Relaxed structures from a DFT study of Ge on Si's site at the C core of the basal 90° Shockley partial in SiC (P63mc)

They can include metastable forms and reference structures, such as a clean host or a free molecule. Learned potentials proposed many of the starting structures, and made any amorphous part.

The defect in the dipole's cell (C448GeSi447), relaxed in r2SCAN:
896
Lattice="19.5304 -20.1947 -1.4829 17.7455 20.1947 1.5496 0 0 12.3107" pbc="T T T"
C 7.01 -2.981 -0.085
Si 5.332 -2.255 -0.104
C 19.102 -17.97 -0.037
Si 20.899 -17.345 -0.038
C 20.983 -15.451 -0.013
C 15.689 -15.425 -0.016
Si 17.462 -14.802 -0.01
Si 22.776 -14.826 -0.006
C 17.499 -12.908 0.012
C 22.814 -12.921 0.022
Si 15.736 -12.276 0.014
Si 21.041 -12.286 0.02
Si 26.387 -12.309 0.044
C 10.429 -10.416 0.024
C 15.736 -10.397 0.033
C 21.052 -10.391 0.04
Si 13.963 -9.779 0.033
Si 19.272 -9.76 0.041
Si 24.618 -9.745 0.049
C 8.648 -7.952 0.006
Si 10.42 -7.358 0.038
C 31.813 -5.315 0.026
Si 6.934 -4.854 -0.033
Si 28.179 -4.574 0.036
C 33.736 -2.811 -0.009
C 28.169 -2.6 0.001
Si 31.967 -2.149 -0.024
C 26.398 -10.392 0.051
C 13.941 -7.901 0.052
C 19.25 -7.863 0.061
C 24.615 -7.829 0.065
C 29.973 -7.822 0.051
Si 15.696 -7.259 0.061
Si 21.022 -7.23 0.066
Si 26.399 -7.176 0.066
C 10.412 -5.509 0.062
C 15.645 -5.376 0.086
C 20.968 -5.339 0.088
C 26.383 -5.255 0.081
Si 12.139 -4.821 0.085
Si 17.392 -4.728 0.092
Si 22.737 -4.692 0.096
C 12.084 -2.936 0.133
C 17.278 -2.836 0.116
C 22.62 -2.799 0.126
Si 15.482 -2.22 0.126
Si 20.793 -2.187 0.12
Si 26.225 -2.075 0.132
C 20.577 -0.304 0.14
Si 18.771 0.323 0.13
Si 10.319 -2.412 0.156
C 15.258 -0.335 0.153
Si 13.431 0.277 0.198
Si 24.047 0.369 0.196
C 25.842 -0.22 0.301
C 9.897 -0.582 0.449
C 8.307 -0.561 1.101
C 29.621 -0.194 1.302
C 4.435 -2.878 1.446
Si 7.889 -2.394 1.441
Si 2.712 -2.215 1.449
C 2.928 -0.319 1.409
Si 4.754 0.291 1.362
Si 31.411 0.386 1.423
C 4.926 2.183 1.424
Si 6.761 2.768 1.429
Si 18.244 -17.333 1.504
C 23.656 -15.471 1.53
C 18.328 -15.441 1.525
Si 14.833 -14.777 1.527
Si 20.11 -14.812 1.53
C 14.857 -12.894 1.549
Si 7.767 -7.351 1.538
C 7.779 -5.495 1.521
C 30.999 -2.758 1.528
Si 34.669 -2.185 1.523
Si 29.208 -2.05 1.499
C 34.879 -0.291 1.486
Si 36.683 0.333 1.498
C 31.586 2.275 1.497
Si 33.36 2.882 1.51
Si 28.166 3.02 1.525
C 6.82 4.679 1.492
C 28.179 4.868 1.54
Si 29.948 5.45 1.538
C 12.208 9.782 1.55
Si 10.43 10.442 1.543
C 15.8 12.31 1.53
C 21.1 12.283 1.534
Si 17.584 12.932 1.527
Si 22.871 12.886 1.535
Si 12.242 12.976 1.528
C 17.644 14.825 1.504
C 22.908 14.762 1.51
Si 14.099 15.486 1.502
Si 19.435 15.452 1.499
C 19.553 17.349 1.467
Si 17.81 17.996 1.468
C 20.151 -12.913 1.554
C 25.488 -12.942 1.576
Si 13.091 -12.272 1.551
Si 18.383 -12.283 1.555
Si 23.712 -12.294 1.566
C 13.088 -10.406 1.568
C 18.388 -10.394 1.575
C 23.725 -10.388 1.583
Si 11.313 -9.807 1.566
Si 16.613 -9.765 1.576
Si 21.942 -9.754 1.583
Si 27.291 -9.744 1.594
C 11.302 -7.946 1.577
C 16.588 -7.876 1.597
C 21.928 -7.85 1.602
C 27.296 -7.816 1.601
Si 13.054 -7.299 1.593
Si 18.352 -7.243 1.603
Si 23.706 -7.208 1.607
Si 29.08 -7.168 1.589
C 13.019 -5.425 1.62
C 18.295 -5.355 1.626
C 23.665 -5.309 1.628
C 29.092 -5.234 1.576
Si 9.542 -4.919 1.603
Si 14.753 -4.754 1.63
Si 20.054 -4.714 1.632
Si 30.924 -4.658 1.562
Si 25.445 -4.644 1.631
C 10.54 2.063 1.6
C 21.25 2.229 1.647
C 26.431 2.389 1.638
Si 12.314 2.769 1.641
Si 17.702 2.837 1.641
Si 22.987 2.876 1.646
C 12.238 4.674 1.605
C 17.616 4.726 1.612
C 22.921 4.761 1.611
Si 8.624 5.303 1.555
Si 14.022 5.332 1.603
Si 19.38 5.365 1.608
Si 24.664 5.431 1.596
C 8.634 7.231 1.551
C 13.993 7.241 1.579
C 19.34 7.258 1.584
C 24.643 7.301 1.578
C 29.954 7.32 1.558
Si 12.206 7.87 1.569
Si 17.559 7.88 1.579
Si 22.869 7.894 1.579
Si 28.18 7.921 1.562
C 17.551 9.771 1.557
C 22.856 9.766 1.563
Si 15.777 10.408 1.551
Si 21.089 10.397 1.556
Si 26.397 10.38 1.566
C 9.557 -3.089 1.668
C 14.653 -2.861 1.662
C 19.934 -2.821 1.656
C 25.351 -2.745 1.668
Si 12.87 -2.264 1.682
Si 18.126 -2.202 1.656
Si 23.486 -2.156 1.669
C 17.921 -0.317 1.671
C 23.219 -0.279 1.721
Si 16.108 0.308 1.683
Si 21.419 0.338 1.683
C 15.94 2.201 1.651
C 12.583 -0.382 1.763
Si 10.714 0.176 1.882
Si 26.623 0.544 1.883
Si 7.475 0.195 2.747
Si 28.832 0.548 2.806
C 5.61 -0.367 2.874
C 19.101 -17.97 3.041
Si 20.899 -17.345 3.041
Si 6.934 -4.853 3.045
C 7.01 -2.98 2.994
Si 5.329 -2.258 2.973
C 32.237 -0.262 2.976
Si 2.071 0.321 2.957
Si 34.035 0.349 3.02
C 7.612 2.084 2.964
C 2.237 2.213 2.98
C 34.205 2.239 3.046
C 29.008 2.395 3.042
Si 4.05 2.826 2.975
Si 30.767 2.943 3.043
Si 5.93 5.334 3.033
C 14.976 14.842 3.044
C 20.289 14.807 3.044
Si 22.069 15.421 3.04
Si 16.778 15.466 3.039
C 16.895 17.363 3.013
C 20.983 -15.451 3.065
C 15.689 -15.425 3.062
Si 17.462 -14.802 3.068
Si 22.775 -14.826 3.073
C 17.499 -12.908 3.09
C 22.814 -12.921 3.099
Si 15.736 -12.276 3.091
Si 21.041 -12.286 3.098
Si 26.387 -12.309 3.124
C 10.429 -10.416 3.102
C 15.736 -10.397 3.111
C 21.052 -10.391 3.117
C 26.398 -10.392 3.129
Si 13.963 -9.779 3.111
Si 19.272 -9.76 3.118
Si 24.618 -9.745 3.127
C 8.648 -7.952 3.083
C 13.941 -7.901 3.13
C 19.25 -7.863 3.139
C 24.615 -7.829 3.142
C 29.973 -7.822 3.129
Si 10.42 -7.358 3.116
Si 15.696 -7.259 3.139
Si 21.022 -7.23 3.144
Si 26.399 -7.176 3.144
C 10.412 -5.509 3.14
C 31.813 -5.315 3.104
Si 28.179 -4.574 3.113
C 33.736 -2.811 3.068
C 28.169 -2.6 3.078
Si 31.967 -2.149 3.053
C 9.527 4.696 3.117
C 14.937 4.71 3.149
C 25.546 4.832 3.136
C 30.812 4.816 3.071
Si 11.327 5.312 3.133
Si 16.711 5.353 3.145
Si 22.031 5.381 3.146
Si 27.301 5.466 3.09
C 11.315 7.231 3.111
C 16.672 7.252 3.121
C 21.996 7.267 3.122
C 27.295 7.326 3.1
Si 9.531 7.871 3.095
Si 14.886 7.874 3.115
Si 20.22 7.883 3.119
Si 25.52 7.912 3.113
C 9.537 9.793 3.083
C 14.883 9.773 3.093
C 20.207 9.767 3.098
C 25.511 9.773 3.106
Si 13.106 10.419 3.087
Si 18.438 10.404 3.092
Si 23.738 10.385 3.099
C 13.127 12.331 3.069
C 18.457 12.299 3.069
C 23.739 12.258 3.079
Si 14.92 12.946 3.065
Si 20.234 12.918 3.068
C 15.645 -5.376 3.164
C 20.968 -5.339 3.166
C 26.383 -5.255 3.158
Si 12.139 -4.82 3.163
Si 17.392 -4.728 3.169
Si 22.737 -4.692 3.173
C 12.085 -2.935 3.211
C 17.278 -2.836 3.194
C 22.62 -2.799 3.203
Si 10.322 -2.406 3.235
Si 15.482 -2.22 3.204
Si 20.793 -2.187 3.198
Si 26.225 -2.075 3.21
C 15.257 -0.335 3.231
C 20.577 -0.304 3.217
Si 18.77 0.322 3.208
C 13.246 2.169 3.2
C 18.606 2.215 3.184
C 23.867 2.26 3.191
Ge 9.536 2.691 3.153
Si 15.021 2.817 3.184
Si 20.358 2.851 3.181
Si 25.57 2.97 3.175
C 20.276 4.737 3.151
Si 13.429 0.275 3.277
Si 24.047 0.369 3.274
C 25.842 -0.22 3.379
C 9.901 -0.568 3.531
C 8.311 -0.557 4.176
C 29.621 -0.194 4.38
Si 4.754 0.291 4.442
C 4.435 -2.877 4.525
Si 7.89 -2.391 4.519
Si 2.712 -2.215 4.527
C 2.928 -0.319 4.488
Si 31.411 0.386 4.501
C 4.925 2.183 4.51
Si 6.76 2.766 4.52
C 19.553 17.349 4.545
Si 17.81 17.995 4.546
C 18.005 19.891 4.519
Si 18.244 -17.333 4.582
C 23.655 -15.471 4.608
C 18.328 -15.441 4.603
Si 14.833 -14.777 4.604
Si 20.11 -14.812 4.608
C 14.857 -12.894 4.626
C 20.151 -12.913 4.632
Si 13.091 -12.272 4.628
Si 18.383 -12.283 4.633
Si 23.712 -12.294 4.644
C 13.088 -10.406 4.646
Si 11.313 -9.807 4.644
Si 7.767 -7.351 4.616
C 7.78 -5.495 4.598
Si 30.924 -4.658 4.64
C 30.999 -2.758 4.606
Si 34.669 -2.185 4.601
Si 29.208 -2.05 4.577
C 34.879 -0.291 4.564
Si 36.683 0.333 4.576
C 31.586 2.275 4.574
Si 33.36 2.882 4.587
Si 28.166 3.02 4.602
C 6.819 4.677 4.57
C 28.179 4.868 4.618
Si 8.623 5.303 4.644
Si 29.948 5.45 4.616
C 8.633 7.231 4.637
C 29.954 7.32 4.636
Si 12.206 7.869 4.648
Si 28.18 7.921 4.64
C 12.207 9.782 4.629
C 17.551 9.771 4.635
C 22.856 9.766 4.64
Si 10.43 10.442 4.621
Si 15.777 10.408 4.629
Si 21.089 10.397 4.634
Si 26.397 10.38 4.643
C 15.8 12.31 4.607
C 21.1 12.283 4.611
Si 17.584 12.932 4.604
Si 22.871 12.886 4.612
Si 12.242 12.976 4.606
C 17.644 14.825 4.582
C 22.908 14.763 4.588
Si 14.099 15.486 4.579
Si 19.435 15.452 4.577
C 25.487 -12.944 4.654
C 18.388 -10.394 4.653
C 23.725 -10.388 4.661
Si 16.613 -9.765 4.654
Si 21.942 -9.754 4.661
Si 27.291 -9.744 4.672
C 11.302 -7.946 4.655
C 16.588 -7.876 4.674
C 21.928 -7.85 4.68
C 27.296 -7.816 4.679
Si 13.054 -7.299 4.671
Si 18.352 -7.243 4.681
Si 23.706 -7.209 4.685
Si 29.08 -7.168 4.667
C 13.019 -5.425 4.698
C 18.295 -5.355 4.704
C 23.665 -5.31 4.706
C 29.092 -5.234 4.654
Si 9.542 -4.918 4.68
Si 14.753 -4.754 4.708
Si 20.054 -4.714 4.71
Si 25.445 -4.644 4.709
C 9.558 -3.087 4.744
C 14.654 -2.862 4.74
C 19.934 -2.821 4.734
C 25.351 -2.745 4.746
Si 18.126 -2.202 4.734
Si 23.486 -2.156 4.747
C 17.921 -0.317 4.748
C 15.94 2.201 4.729
C 21.25 2.229 4.725
C 26.431 2.389 4.716
Si 12.319 2.769 4.735
Si 17.702 2.837 4.719
Si 22.987 2.876 4.724
C 12.238 4.673 4.682
C 17.616 4.726 4.69
C 22.921 4.761 4.688
Si 14.022 5.332 4.682
Si 19.38 5.365 4.685
Si 24.664 5.431 4.674
C 13.993 7.241 4.657
C 19.34 7.258 4.661
C 24.643 7.301 4.655
Si 17.559 7.88 4.656
Si 22.869 7.894 4.657
Si 12.871 -2.264 4.761
C 12.584 -0.384 4.844
C 23.219 -0.279 4.799
Si 16.108 0.308 4.761
Si 21.419 0.338 4.76
C 10.548 2.065 4.786
Si 10.715 0.172 4.98
Si 26.623 0.544 4.96
Si 7.493 0.206 5.824
Si 28.832 0.549 5.883
C 5.62 -0.36 5.951
Si 2.071 0.321 6.035
C 7.686 2.105 6.042
C 19.101 -17.97 6.119
Si 20.898 -17.345 6.119
C 20.983 -15.451 6.143
C 15.689 -15.425 6.139
Si 17.462 -14.802 6.145
Si 6.934 -4.853 6.122
C 7.011 -2.98 6.071
C 33.736 -2.811 6.146
Si 5.333 -2.254 6.051
Si 31.967 -2.149 6.131
C 32.237 -0.262 6.053
Si 34.035 0.349 6.098
C 2.236 2.213 6.059
C 34.205 2.239 6.124
C 29.008 2.395 6.119
Si 4.049 2.826 6.055
Si 30.767 2.943 6.121
C 30.812 4.816 6.149
Si 5.929 5.333 6.111
C 13.127 12.331 6.147
C 18.457 12.299 6.147
Si 14.92 12.946 6.143
Si 20.234 12.918 6.145
C 14.976 14.842 6.122
C 20.289 14.807 6.121
Si 22.069 15.421 6.118
Si 16.778 15.466 6.117
C 16.895 17.363 6.091
Si 22.775 -14.826 6.151
C 17.499 -12.908 6.167
C 22.814 -12.921 6.177
Si 15.736 -12.276 6.169
Si 21.041 -12.286 6.175
Si 26.389 -12.313 6.201
C 10.429 -10.416 6.179
C 15.736 -10.397 6.188
C 21.052 -10.391 6.195
C 26.399 -10.395 6.207
Si 13.963 -9.779 6.189
Si 19.272 -9.76 6.196
Si 24.619 -9.747 6.204
C 8.648 -7.952 6.161
C 13.941 -7.901 6.207
C 19.25 -7.863 6.216
C 24.615 -7.83 6.22
C 29.973 -7.822 6.207
Si 10.42 -7.358 6.193
Si 15.696 -7.259 6.216
Si 21.022 -7.23 6.222
Si 26.399 -7.176 6.222
C 10.412 -5.509 6.217
C 15.645 -5.376 6.242
C 20.968 -5.339 6.244
C 26.383 -5.255 6.236
C 31.813 -5.315 6.182
Si 12.139 -4.821 6.241
Si 17.392 -4.728 6.247
Si 28.179 -4.574 6.191
C 28.169 -2.601 6.156
Si 9.548 2.691 6.232
C 9.528 4.627 6.195
C 14.937 4.71 6.227
C 20.276 4.737 6.229
C 25.546 4.832 6.214
Si 11.321 5.298 6.211
Si 16.711 5.354 6.223
Si 22.031 5.381 6.223
Si 27.301 5.466 6.168
C 11.31 7.223 6.188
C 16.672 7.252 6.199
C 21.996 7.267 6.2
C 27.295 7.326 6.177
Si 9.531 7.871 6.174
Si 14.886 7.874 6.193
Si 20.22 7.883 6.197
Si 25.52 7.912 6.19
C 9.538 9.793 6.162
C 14.883 9.773 6.171
C 20.208 9.767 6.176
C 25.511 9.773 6.184
Si 13.106 10.419 6.165
Si 18.438 10.404 6.17
Si 23.738 10.385 6.176
C 23.739 12.259 6.157
Si 22.737 -4.692 6.251
C 12.085 -2.936 6.289
C 17.278 -2.836 6.272
C 22.62 -2.799 6.281
Si 10.321 -2.412 6.315
Si 15.483 -2.22 6.282
Si 20.793 -2.187 6.276
Si 26.225 -2.075 6.287
C 15.258 -0.335 6.31
C 20.577 -0.304 6.295
Si 18.771 0.322 6.286
C 13.256 2.17 6.283
C 18.606 2.215 6.262
C 23.867 2.26 6.269
Si 15.026 2.818 6.265
Si 20.358 2.851 6.258
Si 25.57 2.97 6.253
Si 13.432 0.277 6.356
Si 24.047 0.369 6.351
C 25.842 -0.22 6.456
C 9.899 -0.58 6.612
C 8.31 -0.561 7.255
C 29.621 -0.194 7.457
Si 4.759 0.292 7.519
C 4.437 -2.876 7.602
Si 7.889 -2.393 7.597
Si 2.713 -2.214 7.604
C 2.931 -0.318 7.565
C 34.879 -0.291 7.642
Si 31.411 0.386 7.579
C 4.937 2.184 7.583
Si 6.777 2.768 7.592
C 6.82 4.677 7.648
C 19.553 17.349 7.623
Si 17.81 17.996 7.624
C 18.005 19.891 7.597
Si 18.243 -17.333 7.66
C 23.656 -15.471 7.685
C 18.328 -15.441 7.681
Si 14.833 -14.777 7.682
Si 20.109 -14.812 7.686
C 14.857 -12.894 7.704
C 20.151 -12.913 7.709
C 25.488 -12.944 7.732
Si 13.091 -12.272 7.706
Si 18.383 -12.283 7.71
Si 23.712 -12.294 7.722
C 13.088 -10.406 7.723
C 18.388 -10.394 7.73
C 23.725 -10.388 7.739
Si 11.313 -9.807 7.721
Si 16.613 -9.765 7.732
Si 21.942 -9.754 7.738
Si 27.291 -9.745 7.749
C 11.302 -7.946 7.732
Si 7.766 -7.351 7.693
Si 13.054 -7.299 7.748
Si 29.08 -7.168 7.745
C 7.779 -5.496 7.676
C 29.092 -5.234 7.732
Si 30.924 -4.658 7.718
C 30.999 -2.758 7.684
Si 34.669 -2.185 7.679
Si 29.208 -2.05 7.655
Si 36.683 0.333 7.653
C 31.586 2.275 7.652
Si 33.359 2.882 7.665
Si 28.166 3.02 7.68
C 28.179 4.868 7.696
Si 8.627 5.289 7.716
Si 29.948 5.45 7.693
C 8.636 7.221 7.71
C 13.992 7.24 7.734
C 19.34 7.258 7.739
C 24.643 7.301 7.733
C 29.954 7.32 7.714
Si 12.204 7.866 7.725
Si 17.559 7.88 7.734
Si 22.869 7.894 7.735
Si 28.18 7.921 7.718
C 12.207 9.78 7.706
C 17.551 9.771 7.712
C 22.856 9.766 7.718
Si 10.43 10.441 7.699
Si 15.777 10.408 7.706
Si 21.089 10.397 7.711
Si 26.397 10.38 7.721
C 15.8 12.31 7.685
C 21.1 12.283 7.689
Si 17.584 12.932 7.682
Si 22.871 12.886 7.69
Si 12.242 12.977 7.683
C 17.644 14.825 7.66
C 22.908 14.763 7.666
Si 14.099 15.486 7.657
Si 19.435 15.452 7.655
C 16.588 -7.875 7.752
C 21.928 -7.85 7.757
C 27.296 -7.817 7.757
Si 18.352 -7.243 7.758
Si 23.707 -7.209 7.762
C 13.019 -5.426 7.776
C 18.295 -5.355 7.781
C 23.665 -5.31 7.783
Si 9.541 -4.92 7.758
Si 14.752 -4.753 7.785
Si 20.054 -4.714 7.787
Si 25.445 -4.644 7.786
C 9.556 -3.091 7.823
C 14.652 -2.86 7.818
C 19.934 -2.821 7.812
C 25.351 -2.745 7.824
Si 12.868 -2.262 7.838
Si 18.126 -2.202 7.812
Si 23.487 -2.156 7.825
C 17.922 -0.317 7.826
Si 16.109 0.308 7.839
Si 21.419 0.338 7.838
C 10.512 2.084 7.813
C 15.943 2.202 7.808
C 21.25 2.229 7.802
C 26.43 2.389 7.794
Si 12.307 2.768 7.805
Si 17.704 2.837 7.797
Si 22.987 2.876 7.801
C 12.238 4.672 7.76
C 17.616 4.726 7.767
C 22.921 4.761 7.766
Si 14.022 5.332 7.759
Si 19.38 5.365 7.763
Si 24.664 5.431 7.751
C 12.579 -0.378 7.92
C 23.219 -0.279 7.877
Si 10.705 0.183 8.05
Si 26.623 0.544 8.038
Si 7.493 0.206 8.902
C 5.62 -0.36 9.029
Si 28.832 0.548 8.961
C 7.01 -2.981 9.149
Si 5.332 -2.254 9.129
C 32.237 -0.262 9.131
Si 2.072 0.321 9.112
C 7.685 2.105 9.122
C 2.24 2.213 9.135
Si 4.055 2.826 9.13
C 19.101 -17.97 9.195
Si 20.899 -17.345 9.195
C 20.983 -15.451 9.22
C 15.689 -15.425 9.217
Si 17.462 -14.802 9.223
Si 22.775 -14.826 9.227
C 17.499 -12.908 9.245
Si 15.736 -12.276 9.247
C 8.648 -7.952 9.238
Si 6.934 -4.854 9.2
C 33.735 -2.811 9.224
C 28.169 -2.601 9.234
Si 31.967 -2.149 9.209
Si 34.035 0.349 9.175
C 34.204 2.239 9.202
C 29.008 2.395 9.197
Si 30.767 2.943 9.199
C 30.812 4.816 9.227
Si 5.93 5.333 9.188
Si 27.301 5.466 9.246
Si 9.531 7.867 9.25
C 9.537 9.791 9.238
C 14.883 9.773 9.248
Si 13.105 10.418 9.242
Si 18.438 10.404 9.247
C 13.127 12.33 9.225
C 18.458 12.3 9.225
C 23.739 12.258 9.234
Si 14.92 12.945 9.22
Si 20.234 12.918 9.223
C 14.976 14.842 9.2
C 20.289 14.807 9.199
Si 22.07 15.422 9.196
Si 16.778 15.466 9.195
C 16.895 17.363 9.168
C 22.814 -12.92 9.254
Si 21.041 -12.286 9.253
Si 26.389 -12.313 9.278
C 10.429 -10.416 9.257
C 15.736 -10.397 9.266
C 21.052 -10.391 9.273
C 26.399 -10.395 9.285
Si 13.963 -9.779 9.266
Si 19.272 -9.76 9.274
Si 24.619 -9.747 9.282
C 13.941 -7.901 9.285
C 19.25 -7.863 9.294
C 24.616 -7.83 9.298
C 29.973 -7.823 9.284
Si 10.42 -7.358 9.271
Si 15.696 -7.259 9.294
Si 21.022 -7.23 9.3
Si 26.399 -7.176 9.299
C 10.412 -5.51 9.295
C 15.644 -5.376 9.319
C 20.968 -5.339 9.321
C 26.383 -5.255 9.314
C 31.813 -5.315 9.259
Si 12.139 -4.82 9.318
Si 17.392 -4.728 9.325
Si 22.737 -4.692 9.329
Si 28.179 -4.574 9.269
C 17.278 -2.835 9.349
C 18.608 2.215 9.34
C 23.867 2.26 9.346
Si 9.546 2.692 9.297
Si 15.022 2.818 9.34
Si 20.358 2.851 9.336
Si 25.57 2.97 9.331
C 9.528 4.627 9.274
C 14.937 4.71 9.305
C 20.276 4.737 9.307
C 25.546 4.832 9.291
Si 11.321 5.297 9.289
Si 16.711 5.353 9.301
Si 22.031 5.381 9.301
C 11.311 7.221 9.266
C 16.672 7.252 9.276
C 21.996 7.267 9.277
C 27.295 7.326 9.255
Si 14.885 7.873 9.27
Si 20.22 7.883 9.274
Si 25.52 7.912 9.268
C 20.208 9.767 9.254
C 25.511 9.773 9.261
Si 23.738 10.385 9.254
C 12.084 -2.935 9.366
C 22.62 -2.799 9.359
Si 10.32 -2.41 9.39
Si 15.482 -2.219 9.359
Si 20.793 -2.187 9.353
Si 26.225 -2.075 9.365
C 15.257 -0.334 9.387
C 20.577 -0.304 9.373
Si 13.429 0.278 9.432
Si 18.771 0.323 9.363
Si 24.047 0.369 9.429
C 13.248 2.17 9.356
C 25.841 -0.22 9.534
C 9.897 -0.577 9.686
C 8.309 -0.56 10.333
C 29.621 -0.194 10.535
C 2.93 -0.318 10.642
Si 4.759 0.292 10.596
Si 18.244 -17.333 10.737
C 4.436 -2.876 10.68
Si 7.89 -2.393 10.674
Si 2.713 -2.214 10.682
Si 29.208 -2.05 10.732
C 34.879 -0.291 10.719
Si 36.683 0.333 10.731
Si 31.411 0.386 10.656
C 4.937 2.184 10.661
C 31.586 2.275 10.73
Si 6.777 2.768 10.669
Si 33.359 2.882 10.743
C 6.82 4.677 10.726
C 17.644 14.825 10.738
C 22.908 14.763 10.744
Si 14.099 15.486 10.735
Si 19.435 15.452 10.733
C 19.554 17.349 10.701
Si 17.81 17.996 10.701
C 18.006 19.892 10.674
C 23.656 -15.47 10.762
C 18.328 -15.441 10.758
Si 14.833 -14.777 10.76
Si 20.11 -14.812 10.763
C 14.857 -12.894 10.782
C 20.151 -12.913 10.787
C 25.487 -12.943 10.809
Si 13.091 -12.272 10.784
Si 18.383 -12.283 10.788
Si 23.712 -12.294 10.799
C 13.088 -10.406 10.801
C 18.388 -10.394 10.808
C 23.725 -10.388 10.816
Si 11.313 -9.807 10.799
Si 16.613 -9.765 10.809
Si 21.942 -9.754 10.816
Si 27.291 -9.744 10.827
C 11.302 -7.946 10.81
C 16.588 -7.875 10.83
C 21.928 -7.85 10.835
C 27.296 -7.816 10.834
Si 7.766 -7.352 10.771
Si 13.054 -7.299 10.826
Si 18.352 -7.243 10.836
Si 23.706 -7.209 10.84
Si 29.08 -7.169 10.822
C 7.779 -5.496 10.754
C 29.092 -5.234 10.809
Si 9.542 -4.92 10.835
Si 30.924 -4.658 10.795
C 30.999 -2.758 10.761
Si 34.669 -2.185 10.756
Si 28.166 3.02 10.758
C 12.238 4.673 10.838
C 17.616 4.726 10.845
C 22.921 4.761 10.844
C 28.179 4.868 10.773
Si 8.627 5.288 10.794
Si 14.022 5.332 10.837
Si 19.38 5.365 10.841
Si 24.664 5.431 10.829
Si 29.948 5.45 10.771
C 8.636 7.221 10.788
C 13.992 7.24 10.812
C 19.34 7.258 10.817
C 24.643 7.301 10.811
C 29.954 7.32 10.792
Si 12.205 7.866 10.803
Si 17.559 7.88 10.812
Si 22.869 7.894 10.812
Si 28.18 7.921 10.795
C 12.207 9.78 10.783
C 17.551 9.771 10.79
C 22.856 9.766 10.796
Si 10.43 10.441 10.776
Si 15.777 10.408 10.784
Si 21.089 10.397 10.789
Si 26.397 10.379 10.799
C 15.8 12.31 10.763
C 21.1 12.283 10.767
Si 17.585 12.932 10.76
Si 22.871 12.886 10.768
Si 12.242 12.976 10.761
C 13.019 -5.426 10.853
C 18.295 -5.355 10.859
C 23.665 -5.31 10.861
Si 14.752 -4.753 10.863
Si 20.054 -4.714 10.865
Si 25.445 -4.644 10.864
C 9.556 -3.091 10.899
C 14.652 -2.86 10.895
C 19.934 -2.821 10.889
C 25.351 -2.745 10.901
Si 12.868 -2.261 10.915
Si 18.126 -2.202 10.889
Si 23.486 -2.156 10.902
C 17.922 -0.317 10.904
Si 16.108 0.308 10.916
Si 21.419 0.338 10.916
C 10.511 2.084 10.875
C 15.942 2.202 10.883
C 21.25 2.229 10.88
C 26.43 2.389 10.871
Si 12.306 2.769 10.88
Si 17.704 2.837 10.873
Si 22.987 2.876 10.879
C 12.578 -0.378 10.997
C 23.219 -0.279 10.954
Si 10.706 0.184 11.124
Si 26.623 0.544 11.116
Si 7.492 0.206 11.98
Si 28.832 0.549 12.038
C 5.619 -0.36 12.107
C 32.237 -0.262 12.209
Si 2.071 0.321 12.189
C 7.685 2.105 12.199
C 2.236 2.213 12.211
Si 4.049 2.826 12.205
C 16.895 17.363 12.246
Si 34.035 0.349 12.253
C 34.205 2.239 12.279
C 29.008 2.395 12.275
Si 30.767 2.943 12.276
C 30.812 4.816 12.304
Si 5.929 5.334 12.265
Si 27.301 5.466 12.323
C 11.311 7.223 12.344
C 27.295 7.326 12.333
Si 9.531 7.871 12.326
Si 14.886 7.873 12.347
Si 25.52 7.912 12.346
C 9.538 9.793 12.315
C 14.883 9.773 12.326
C 20.208 9.767 12.331
C 25.511 9.773 12.339
Si 13.106 10.419 12.319
Si 18.438 10.404 12.325
Si 23.738 10.385 12.332
C 13.127 12.331 12.302
C 18.458 12.3 12.303
C 23.739 12.258 12.312
Si 14.92 12.946 12.298
Si 20.234 12.918 12.301
C 14.976 14.842 12.277
C 20.289 14.807 12.277
Si 22.07 15.422 12.273
Si 16.778 15.466 12.272
C 13.254 2.17 12.429
C 18.607 2.215 12.417
C 23.867 2.26 12.424
Si 9.548 2.69 12.363
Si 15.025 2.818 12.415
Si 20.358 2.851 12.414
Si 25.57 2.97 12.408
C 9.529 4.627 12.352
C 14.937 4.71 12.382
C 20.276 4.737 12.385
C 25.546 4.832 12.369
Si 11.321 5.298 12.366
Si 16.711 5.354 12.378
Si 22.031 5.381 12.379
C 16.672 7.252 12.354
C 21.996 7.267 12.355
Si 20.22 7.883 12.352
C 18.005 19.891 13.751
